Simulation summary

According to r²SCAN, Rh2WIn (space group P4/mmm) has a Vzz at the Rh nucleus of 2.91 ×10²¹ V/m², an EFG asymmetry parameter η at the Rh site of 0.00, a Vzz at the W nucleus of 6.56 ×10²¹ V/m², an EFG asymmetry parameter η at the W site of 0.00, a Vzz at the In nucleus of -4.67 ×10²¹ V/m² and an EFG asymmetry parameter η at the In site of 0.00. At the r²SCAN level, YAgAl2 (space group Cmcm) shows a volume of 20 Å^3/atom. According to r²SCAN, pyrochlore Lu2Ge2O7 (space group Fd-3m) has a Pugh's ratio B/G of 1.73, a longitudinal sound velocity vL of 6.85 km/s, a sound velocity vT (shear mode) of 3.91 km/s, a Debye velocity of 4.35 km/s, a Debye temperature (ΘD) of 587 K and a minimum lattice thermal conductivity of 1.7 W/(m·K). At the GW (G0W0 from r²SCAN) level, BaBr2·2H2O (space group C2/c) shows a calculated smallest direct gap of 7.22 eV, a quasiparticle renormalization factor Z at the VBM of 0.81, a QP renormalization factor Z_CBM of 0.86, a calculated band gap with SOC of 7.08 eV and a calculated lowest direct energy gap with spin–orbit effects of 7.08 eV.